transition-state theory with Eckart tunneling on ωB97M-V//ωB97X-D3(BJ) run on gas-phase ligand exchange Pt(CH3)2(cod) + SiH3N(CH3)2 → Pt(N(CH3)2)(CH3)(cod) + SiH3CH3, cod: 1,5-cyclooctadiene (remark: not checked against measurements) finished: log10 of the rate constant in cm³ molecule⁻¹ s⁻¹ (100 °C, high-pressure limit) = -39.1, log10 of the rate constant in cm³ molecule⁻¹ s⁻¹ (200 °C, high-pressure limit) = -34.6, log10 of the rate constant in cm³ molecule⁻¹ s⁻¹ (300 °C, high-pressure limit) = -31.6, log10 of the rate constant in cm³ molecule⁻¹ s⁻¹ (400 °C, high-pressure limit) = -29.5
transition-state theory with Eckart tunneling on PBE0-D3(BJ)//ωB97X-D3(BJ) (ωB97X-V for some structures) run on gas-phase reaction MoOF4 + Si(OCH3)(OSiH3)3 → Mo(OSi(OSiH3)3)(CH3O)F4, second reactant: a molecular model of a methoxy group; surface modeled: silica (remark: not checked against measurements) finished: log10 of the rate constant in cm³ molecule⁻¹ s⁻¹ (100 °C, high-pressure limit) = -24.6, log10 of the rate constant in cm³ molecule⁻¹ s⁻¹ (200 °C, high-pressure limit) = -23.0, log10 of the rate constant in cm³ molecule⁻¹ s⁻¹ (300 °C, high-pressure limit) = -21.9, log10 of the rate constant in cm³ molecule⁻¹ s⁻¹ (400 °C, high-pressure limit) = -21.1
transition-state theory with Eckart tunneling on PW6B95-D3(BJ)//ωB97X-D3(BJ) run on homogeneous gas-phase Ta((CH3)3CN)(N(CH3)2)3 + Si2H6 reaction producing Ta(SiH3NC(CH3)3)(N(CH3)2)3(SiH3) (remark: not checked against measurements; a lower saddle may exist; may be far slower at low pressure) finished: log10 of the rate constant in cm³ molecule⁻¹ s⁻¹ (100 °C, high-pressure limit) = -30.6, log10 of the rate constant in cm³ molecule⁻¹ s⁻¹ (200 °C, high-pressure limit) = -27.5, log10 of the rate constant in cm³ molecule⁻¹ s⁻¹ (300 °C, high-pressure limit) = -25.4, log10 of the rate constant in cm³ molecule⁻¹ s⁻¹ (400 °C, high-pressure limit) = -23.9
transition-state theory with Eckart tunneling on CCSD(T)//ωB97X-D3(BJ) run on homogeneous gas reaction B(CH3)3 + O → B(CH2)(CH3)2 + OH (abstraction by O) (remark: this method's rates of abstraction were about tenfold off measurements) finished: log10 of the rate constant in cm³ molecule⁻¹ s⁻¹ (100 °C, high-pressure limit) = -15.2, log10 of the rate constant in cm³ molecule⁻¹ s⁻¹ (200 °C, high-pressure limit) = -14.5, log10 of the rate constant in cm³ molecule⁻¹ s⁻¹ (300 °C, high-pressure limit) = -13.9, log10 of the rate constant in cm³ molecule⁻¹ s⁻¹ (400 °C, high-pressure limit) = -13.5
transition-state theory with Eckart tunneling on ωB97M-V//ωB97X-D3(BJ) run on gas-phase reaction MoH2Cp2 + SiF(OSiH3)3 → MoH2CpF + Si(OSiH3)3(cyclo[CHCHCHCHCH]), second reactant: a molecular model of a fluoride; surface modeled: silica (remark: not checked against measurements) finished: log10 of the rate constant in cm³ molecule⁻¹ s⁻¹ (100 °C, high-pressure limit) = -45.9, log10 of the rate constant in cm³ molecule⁻¹ s⁻¹ (200 °C, high-pressure limit) = -39.8, log10 of the rate constant in cm³ molecule⁻¹ s⁻¹ (300 °C, high-pressure limit) = -35.8, log10 of the rate constant in cm³ molecule⁻¹ s⁻¹ (400 °C, high-pressure limit) = -33.0
transition-state theory with Eckart tunneling on PW6B95-D3(BJ)//ωB97X-D3(BJ) run on vapor-phase ligand metathesis of SiH2I2 with Al(C2H5)3 giving SiH2ICH2CH3 and Al(C2H5)2I (remark: not checked against measurements) finished: log10 of the rate constant in cm³ molecule⁻¹ s⁻¹ (100 °C, high-pressure limit) = -21.7, log10 of the rate constant in cm³ molecule⁻¹ s⁻¹ (200 °C, high-pressure limit) = -20.6, log10 of the rate constant in cm³ molecule⁻¹ s⁻¹ (300 °C, high-pressure limit) = -19.8, log10 of the rate constant in cm³ molecule⁻¹ s⁻¹ (400 °C, high-pressure limit) = -19.2
transition-state theory with Eckart tunneling on CCSD(T)//ωB97X-D3(BJ) run on gas-phase silylation reaction CoCl2 + SiHCl3 → Co(SiCl3)Cl + HCl (remark: not checked against measurements; its basis overbinds saddles with such heavy atoms, so the barrier is probably too low) finished: log10 of the rate constant in cm³ molecule⁻¹ s⁻¹ (100 °C, high-pressure limit) = -31.9, log10 of the rate constant in cm³ molecule⁻¹ s⁻¹ (200 °C, high-pressure limit) = -27.9, log10 of the rate constant in cm³ molecule⁻¹ s⁻¹ (300 °C, high-pressure limit) = -25.3, log10 of the rate constant in cm³ molecule⁻¹ s⁻¹ (400 °C, high-pressure limit) = -23.4
transition-state theory with Eckart tunneling on ωB97M-V//ωB97X-D3(BJ) run on GeH4 + (CH3)2NNH2 → GeH3NHN(CH3)2 + H2 (gas-phase protonolysis) (remark: this method missed its lab check on rates) finished: log10 of the rate constant in cm³ molecule⁻¹ s⁻¹ (100 °C, high-pressure limit) = -41.5, log10 of the rate constant in cm³ molecule⁻¹ s⁻¹ (200 °C, high-pressure limit) = -35.7, log10 of the rate constant in cm³ molecule⁻¹ s⁻¹ (300 °C, high-pressure limit) = -31.8, log10 of the rate constant in cm³ molecule⁻¹ s⁻¹ (400 °C, high-pressure limit) = -29.0
transition-state theory with Eckart tunneling on ωB97M-V//ωB97X-D3(BJ) run on gas-phase abstraction Ru(MeCp)2 + NH2 → Ru(cyclo[C(CH2)CHCHCHCH])(MeCp) + NH3 (remark: not checked against measurements) finished: log10 of the rate constant in cm³ molecule⁻¹ s⁻¹ (100 °C, high-pressure limit) = -16.6, log10 of the rate constant in cm³ molecule⁻¹ s⁻¹ (200 °C, high-pressure limit) = -16.0, log10 of the rate constant in cm³ molecule⁻¹ s⁻¹ (300 °C, high-pressure limit) = -15.5, log10 of the rate constant in cm³ molecule⁻¹ s⁻¹ (400 °C, high-pressure limit) = -15.2
transition-state theory with Eckart tunneling on PBE0-D3(BJ)//ωB97X-D3(BJ) run on gas-phase ligand exchange TaH3Cp2 + Al(CH3)3 → TaH2(CH3)Cp2 + AlH(CH3)2 (remark: not checked against measurements) finished: log10 of the rate constant in cm³ molecule⁻¹ s⁻¹ (100 °C, high-pressure limit) = -31.2, log10 of the rate constant in cm³ molecule⁻¹ s⁻¹ (200 °C, high-pressure limit) = -27.9, log10 of the rate constant in cm³ molecule⁻¹ s⁻¹ (300 °C, high-pressure limit) = -25.7, log10 of the rate constant in cm³ molecule⁻¹ s⁻¹ (400 °C, high-pressure limit) = -24.2
transition-state theory with Eckart tunneling on r2SCAN-D4//ωB97X-D3(BJ) run on vapor-phase ligand metathesis of SiF4 with BBr3 giving SiBrF3 and BBr2F (remark: not checked against measurements) finished: log10 of the rate constant in cm³ molecule⁻¹ s⁻¹ (100 °C, high-pressure limit) = -30.3, log10 of the rate constant in cm³ molecule⁻¹ s⁻¹ (200 °C, high-pressure limit) = -26.9, log10 of the rate constant in cm³ molecule⁻¹ s⁻¹ (300 °C, high-pressure limit) = -24.7, log10 of the rate constant in cm³ molecule⁻¹ s⁻¹ (400 °C, high-pressure limit) = -23.1
transition-state theory with Eckart tunneling on PW6B95-D3(BJ)//ωB97X-D3(BJ) run on protonolysis channel of the gas-phase MoBr4 + HN(CH3)2 reaction leading to Mo(N(CH3)2)Br3 + HBr (remark: the same calculation in ωB97M-V missed its lab check on rates) finished: log10 of the rate constant in cm³ molecule⁻¹ s⁻¹ (100 °C, high-pressure limit) = -19.2, log10 of the rate constant in cm³ molecule⁻¹ s⁻¹ (200 °C, high-pressure limit) = -18.1, log10 of the rate constant in cm³ molecule⁻¹ s⁻¹ (300 °C, high-pressure limit) = -17.3, log10 of the rate constant in cm³ molecule⁻¹ s⁻¹ (400 °C, high-pressure limit) = -16.7
transition-state theory with Eckart tunneling on ωB97M-V//ωB97X-D3(BJ) run on the gas-phase protolysis SiCl(NH2)3 + NH3 → Si(NH2)4 + HCl (remark: this method missed its lab check on rates) finished: log10 of the rate constant in cm³ molecule⁻¹ s⁻¹ (100 °C, high-pressure limit) = -18.2, log10 of the rate constant in cm³ molecule⁻¹ s⁻¹ (200 °C, high-pressure limit) = -17.3, log10 of the rate constant in cm³ molecule⁻¹ s⁻¹ (300 °C, high-pressure limit) = -16.8, log10 of the rate constant in cm³ molecule⁻¹ s⁻¹ (400 °C, high-pressure limit) = -16.3
transition-state theory with Eckart tunneling on r2SCAN-D4//ωB97X-D3(BJ) run on gas-phase abstraction MoH2(EtCp)2 + OH → MoH2(cyclo[C(CH2CH2)CHCHCHCH])(EtCp) + H2O (remark: not checked against measurements) finished: log10 of the rate constant in cm³ molecule⁻¹ s⁻¹ (100 °C, high-pressure limit) = -9.5, log10 of the rate constant in cm³ molecule⁻¹ s⁻¹ (200 °C, high-pressure limit) = -10.0, log10 of the rate constant in cm³ molecule⁻¹ s⁻¹ (300 °C, high-pressure limit) = -10.4, log10 of the rate constant in cm³ molecule⁻¹ s⁻¹ (400 °C, high-pressure limit) = -10.6
transition-state theory with Eckart tunneling on PW6B95-D3(BJ)//ωB97X-D3(BJ) run on gas-phase protolysis Al(CH3CH(CH3)O)(CH3)Cl + HCl → Al(CH3CH(CH3)O)Cl2 + CH4 (remark: the same calculation in ωB97M-V missed its lab check on rates) finished: log10 of the rate constant in cm³ molecule⁻¹ s⁻¹ (100 °C, high-pressure limit) = -15.7, log10 of the rate constant in cm³ molecule⁻¹ s⁻¹ (200 °C, high-pressure limit) = -15.2, log10 of the rate constant in cm³ molecule⁻¹ s⁻¹ (300 °C, high-pressure limit) = -14.9, log10 of the rate constant in cm³ molecule⁻¹ s⁻¹ (400 °C, high-pressure limit) = -14.6
transition-state theory with Eckart tunneling on r2SCAN-D4//ωB97X-D3(BJ) run on the gas-phase protolysis TaH2Cp2F + HF → TaHCp2F2 + H2 (remark: the same calculation in ωB97M-V missed its lab check on rates) finished: log10 of the rate constant in cm³ molecule⁻¹ s⁻¹ (100 °C, high-pressure limit) = -17.4, log10 of the rate constant in cm³ molecule⁻¹ s⁻¹ (200 °C, high-pressure limit) = -16.5, log10 of the rate constant in cm³ molecule⁻¹ s⁻¹ (300 °C, high-pressure limit) = -15.9, log10 of the rate constant in cm³ molecule⁻¹ s⁻¹ (400 °C, high-pressure limit) = -15.4
transition-state theory with Eckart tunneling on PW6B95-D3(BJ)//ωB97X-D3(BJ) run on the gas-phase ligand exchange ReCl5 + SiH3N(CH3)2 → Re(N(CH3)2)Cl4 + SiH3Cl (remark: not checked against measurements; overstated, as the saddle lies below the reactants; strong spin-orbit coupling is left out) finished: log10 of the rate constant in cm³ molecule⁻¹ s⁻¹ (100 °C, high-pressure limit) = -15.4, log10 of the rate constant in cm³ molecule⁻¹ s⁻¹ (200 °C, high-pressure limit) = -15.6, log10 of the rate constant in cm³ molecule⁻¹ s⁻¹ (300 °C, high-pressure limit) = -15.6, log10 of the rate constant in cm³ molecule⁻¹ s⁻¹ (400 °C, high-pressure limit) = -15.7
transition-state theory with Eckart tunneling on PW6B95-D3(BJ)//ωB97X-D3(BJ) run on the gas-phase addition Nb((CH3)3CN)(N(CH3)2)3 + BCl3 → Nb(BCl2NC(CH3)3)(N(CH3)2)3Cl (remark: not checked against measurements; overstated, as the saddle lies below the reactants; may be far slower at low pressure) finished: log10 of the rate constant in cm³ molecule⁻¹ s⁻¹ (100 °C, high-pressure limit) = -15.2, log10 of the rate constant in cm³ molecule⁻¹ s⁻¹ (200 °C, high-pressure limit) = -15.3, log10 of the rate constant in cm³ molecule⁻¹ s⁻¹ (300 °C, high-pressure limit) = -15.3, log10 of the rate constant in cm³ molecule⁻¹ s⁻¹ (400 °C, high-pressure limit) = -15.3
transition-state theory with Eckart tunneling on r2SCAN-D4//ωB97X-D3(BJ) run on the gas-phase protolysis InF3 + CH3SH → In(CH3S)F2 + HF (remark: the same calculation in ωB97M-V missed its lab check on rates; in ωB97M-V at 300 °C it's limited by collisions, so only an upper bound; overstated, as the saddle lies below the reactants) finished: log10 of the rate constant in cm³ molecule⁻¹ s⁻¹ (100 °C, high-pressure limit) = -9.4, log10 of the rate constant in cm³ molecule⁻¹ s⁻¹ (200 °C, high-pressure limit) = -9.4, log10 of the rate constant in cm³ molecule⁻¹ s⁻¹ (300 °C, high-pressure limit) = -9.4, log10 of the rate constant in cm³ molecule⁻¹ s⁻¹ (400 °C, high-pressure limit) = -9.3
transition-state theory with Eckart tunneling on PW6B95-D3(BJ)//ωB97X-D3(BJ) run on the gas-phase ligand exchange MoOCl4 + GeH4 → MoH(O)Cl3 + GeH3Cl (remark: not checked against measurements) finished: log10 of the rate constant in cm³ molecule⁻¹ s⁻¹ (100 °C, high-pressure limit) = -25.2, log10 of the rate constant in cm³ molecule⁻¹ s⁻¹ (200 °C, high-pressure limit) = -22.6, log10 of the rate constant in cm³ molecule⁻¹ s⁻¹ (300 °C, high-pressure limit) = -20.9, log10 of the rate constant in cm³ molecule⁻¹ s⁻¹ (400 °C, high-pressure limit) = -19.7
transition-state theory with Eckart tunneling on PW6B95-D3(BJ)//ωB97X-D3(BJ) run on CrO2Cl2 + CH3OH → CrO2(CH3O)Cl + HCl (gas-phase protonolysis) (remark: the same calculation in ωB97M-V missed its lab check on rates) finished: log10 of the rate constant in cm³ molecule⁻¹ s⁻¹ (100 °C, high-pressure limit) = -23.0, log10 of the rate constant in cm³ molecule⁻¹ s⁻¹ (200 °C, high-pressure limit) = -21.2, log10 of the rate constant in cm³ molecule⁻¹ s⁻¹ (300 °C, high-pressure limit) = -19.9, log10 of the rate constant in cm³ molecule⁻¹ s⁻¹ (400 °C, high-pressure limit) = -19.0
transition-state theory with Eckart tunneling on r2SCAN-D4//ωB97X-D3(BJ) run on homogeneous gas reaction Ga(C2H5)3 + O → Ga(CH3CH)(C2H5)2 + OH (abstraction by O) (remark: in ωB97M-V at 300 °C it's limited by collisions, so only an upper bound; overstated, as the saddle lies below the reactants; the pair may be trapped as a complex) finished: log10 of the rate constant in cm³ molecule⁻¹ s⁻¹ (100 °C, high-pressure limit) = -9.2, log10 of the rate constant in cm³ molecule⁻¹ s⁻¹ (200 °C, high-pressure limit) = -9.2, log10 of the rate constant in cm³ molecule⁻¹ s⁻¹ (300 °C, high-pressure limit) = -9.1, log10 of the rate constant in cm³ molecule⁻¹ s⁻¹ (400 °C, high-pressure limit) = -9.1
transition-state theory with Eckart tunneling on PBE0-D3(BJ)//ωB97X-D3(BJ) run on the gas-phase protolysis Sn(CH3)2F2 + HF → Sn(CH3)F3 + CH4 (remark: the same calculation in ωB97M-V missed its lab check on rates) finished: log10 of the rate constant in cm³ molecule⁻¹ s⁻¹ (100 °C, high-pressure limit) = -25.8, log10 of the rate constant in cm³ molecule⁻¹ s⁻¹ (200 °C, high-pressure limit) = -23.1, log10 of the rate constant in cm³ molecule⁻¹ s⁻¹ (300 °C, high-pressure limit) = -21.4, log10 of the rate constant in cm³ molecule⁻¹ s⁻¹ (400 °C, high-pressure limit) = -20.1
transition-state theory with Eckart tunneling on ωB97M-V//ωB97X-D3(BJ) run on the gas-phase oxidative addition NbHCp2 + H2O → NbH2Cp2(OH) (remark: this method missed its lab check on rates; needs a change of spin, so may be far slower; may be far slower at low pressure) finished: log10 of the rate constant in cm³ molecule⁻¹ s⁻¹ (100 °C, singlet path, high-pressure limit) = -19.4, log10 of the rate constant in cm³ molecule⁻¹ s⁻¹ (200 °C, singlet path, high-pressure limit) = -18.4, log10 of the rate constant in cm³ molecule⁻¹ s⁻¹ (300 °C, singlet path, high-pressure limit) = -17.6, log10 of the rate constant in cm³ molecule⁻¹ s⁻¹ (400 °C, singlet path, high-pressure limit) = -17.0